DFT results

Task: estimate the DFT-r2SCAN result for hexagonal Mg3Pt in P63cm, #185 (r2SCAN-relaxed structure).
Answer: Fermi velocity averaged over the Fermi surface 6.66 ×10⁵ m/s